First-principles data

[r2SCAN+rVV10] amorphous SiO2 with 4.1 OH per 100 Å² of surface, full inhibitor layer of trichloro(propyl)silane (bound by Si(nPr)Cl3 + H* → SiC3H7Cl2* + HCl), grafting density 2.8 molecules/nm², 1.45 nm² simulation cell (remark: one patch of a glass that a learned potential made; the slab has a lower form; this layer may not form): mean Si–O bond distance between adsorbate and surface = 1.63 Å, mean Bader charge of the largest adsorbed fragment of a molecule = 0.85 e, change in cell dipole moment relative to the uninhibited surface, positive with the positive end outward = 0.01 e Å